First-principles data

Compound & Method & Minimum W-W distance [Å] \\
\hline
Σ5 (790)/(11 -3 0)[001] asymmetric tilt grain boundary in bcc W & DFT (r2SCAN) & 2.53 \\